Computed values

PET-OMat-S (machine-learned potential) gives TiIn3O6 in R3 a V/N of 13 Å3/atom.